LAK run on intermetallic NbCu2 (Immm, No. 71) finished: calculated energy band gap = 0.00 eV
DFT (PBEsol) run on Cr7Ge (Pm-3), +0.5% biaxial strain in the (001) plane (remark: without LO-TO splitting) finished: highest phonon wavenumber at q = 0 (without LO–TO splitting) = 326 cm⁻¹